We ran r²SCAN on r²SCAN+rVV10 geometries on reacted Hf(NEtMe)4 (turned into C12H33HfN4 (with H from the slab, on O)) on amorphous HfO$_2$ surface at a coverage of 6.7 OH per nm² (adsorbate coverage of 0.42 per nm²) (remark: one small patch, and a learned potential made the glass; other products may be lower) and found that its shift of the vacuum level by the adsorbate (relative to the adsorbate-free surface) is 0.12 eV.